Calculations on rhombohedral bismuth rhodium chloride BiRhCl6 [#148] with r2SCAN+rVV10 yield a density of 4.60 g/cc, a formation energy with respect to competing phases of 66 meV atom⁻¹ and a cohesive energy of 3.04 eV atom⁻¹.

With GGA-PBE, we obtain for AlB2-type scandium diboride a density of 3.67 g/cc, a cohesive energy of 6.38 eV atom⁻¹ and a Fermi-level density of states of 0.32 per eV per atom. In the lab, it shows a density of 3.665 g/cm³ (AlB2 type, calculated from lattice constants, X-ray).

With r2SCAN+rVV10, we obtain for Rb5K2Te3 [Cmcm] a density of 2.83 g/cc, a formation energy with respect to competing phases of 43 meV atom⁻¹, a cohesive energy of 2.40 eV atom⁻¹ and a Fermi-level density of states of 0.11 per eV per atom.

With r2SCAN+rVV10, we obtain for trigonal cobalt tantalum telluride CoTaTe2 [#156] a density of 8.69 g/cc and a cohesive energy of 4.97 eV atom⁻¹.

With r²SCAN, we obtain for trigonal vanadium iron silicide VFe3Si2 [#164] a density of 7.05 g/cc, a formation energy with respect to competing phases of 12 meV atom⁻¹, a cohesive energy of 4.99 eV atom⁻¹ and a Fermi-level density of states of 0.35 per eV per atom.

Calculations on KCo2ScS4 [P-3m1] with r²SCAN yield a density of 3.32 g/cc, a formation energy with respect to competing phases of 60 meV atom⁻¹ and a cohesive energy of 4.48 eV atom⁻¹.

With r²SCAN, we obtain for orthorhombic ZnCd2AsI3 [#38] a density of 5.05 g/cc, a formation energy with respect to competing phases of 3 meV atom⁻¹ and a cohesive energy of 2.01 eV atom⁻¹.

Calculations on K2AuSb [Cmcm] with GGA-PBE yield a density of 4.70 g/cc, a formation energy with respect to competing phases of -45 meV atom⁻¹ and a cohesive energy of 2.39 eV atom⁻¹.

With r²SCAN, we obtain for cubic thallium radium tantalum oxide TlRa2TaO6 [#225] a density of 10.04 g/cc, a formation energy with respect to competing phases of -59 meV atom⁻¹ and a cohesive energy of 5.61 eV atom⁻¹.

With r2SCAN+rVV10, we obtain for CsLiCrO4 [F-43m] a density of 3.07 g/cc, a formation energy with respect to competing phases of 56 meV atom⁻¹ and a cohesive energy of 4.65 eV atom⁻¹.

With r2SCAN+rVV10, we obtain for orthorhombic potassium platinum telluride KPtTe [#51] a density of 6.49 g/cc, a formation energy with respect to competing phases of 216 meV atom⁻¹, a cohesive energy of 3.74 eV atom⁻¹ and a Fermi-level density of states of 0.58 per eV per atom.

With r²SCAN, we obtain for hexagonal dititanium nitride [#186] a density of 4.90 g/cc, a formation energy with respect to competing phases of 65 meV atom⁻¹, a cohesive energy of 6.11 eV atom⁻¹ and a Fermi-level density of states of 0.58 per eV per atom. Experiment gives Ti2N (P42/mnm) a density of 4.91 g/cm³ (X-ray density).